Simulation summary

r2SCAN-D4//PBE0-D3(BJ) predicts that the gas-phase reaction TiBr → Ti + Br (remark: a ground state's spin is unsure) has a bond dissociation enthalpy at 298 K of 430.2 kJ/mol.
ωB97M-V//PBE0-D3(BJ) gives the gas-phase reaction Rh(thd)(cod) → Rh(cod) + thd (cod: 1,5-cyclooctadiene, thd: 2,2,6,6-tetramethyl-3,5-heptanedionato) (remark: not checked against measurements) a bond dissociation enthalpy at 298 K of 429.0 kJ/mol, a Gibbs energy of reaction at 298 K and 1 bar of 356 kJ/mol, a Gibbs energy of reaction at 500 K and 1 bar of 305 kJ/mol and a Gibbs energy of reaction at 700 K and 1 bar of 254 kJ/mol.
ωB97M-V//PBE0-D3(BJ) gives the gas-phase reaction SiCl3(O2CH) → SiCl3 + O2CH (remark: not checked against measurements) a bond dissociation enthalpy at 298 K of 495.6 kJ/mol, a Gibbs energy of reaction at 298 K and 1 bar of 442 kJ/mol, a Gibbs energy of reaction at 500 K and 1 bar of 405 kJ/mol and a Gibbs energy of reaction at 700 K and 1 bar of 368 kJ/mol.
CCSD(T)//PBE0-D3(BJ) predicts that the gas-phase reaction Zr(OMe)3(SMe) → Zr(OMe)3 + SMe (remark: not checked against measurements) has a bond dissociation enthalpy at 298 K of 350.3 kJ/mol.